Simulation summary

| Compound | Symmetry | Theory | Remark | Result |
|---|---|---|---|---|
| AcF₇Ir | P2₁, monoclinic | HSE06 | - | computed smallest direct gap 2.24 eV |
| NS₃Y₃ | Pnma, orthorhombic | HSE06 | - | computed smallest direct gap 2.35 eV; computed band gap in the presence of spin-orbit coupling 2.34 eV |
| Cs₃TbTe₆Tm₂ | C2/m, monoclinic | HSE06 | 4f levels left out | computed smallest direct gap 2.57 eV; computed band gap in the presence of spin-orbit coupling 1.59 eV; computed direct gap E_g,dir with spin-orbit coupling included 2.38 eV |
| Cs₂F₆KMn | I4/mmm, tetragonal | GW (G0W0 from r2SCAN) | - | computed smallest direct gap 4.96 eV; computed band gap in the presence of spin-orbit coupling 4.96 eV; abs(E_VBM↑ − E_VBM↓) 3.12 eV; abs(E_CBM↑ − E_CBM↓) 1.69 eV; Z(VBM) 0.77; quasiparticle weight at the conduction band minimum 0.76 |